Simulation summary

Crystal	Space group	Theory	V/N [Å3/atom]
BaW4O12	#229	r²SCAN+U	13.6
RbPb2PuBr8	#10	r²SCAN+U	38.8
Ti2PtGa	#123	r2SCAN	15.5
LaNi2Si2	#129	r2SCAN	16.1
La6AgN3	#11	r²SCAN+rVV10	25.2
LaY4Al5	P4/mmm	r2SCAN	24.2
HfAu4	#62	r2SCAN	17.8
LaMg2Cu	#63	r2SCAN	23.4
YAuSi3	#10	r2SCAN	18.7
Rb3ThCl7	#8	r²SCAN+rVV10	33.9
La2Mg3Ge6	Cmcm	r2SCAN	22.3
ordered K0.75Li0.25Si	#62	r2SCAN	28.5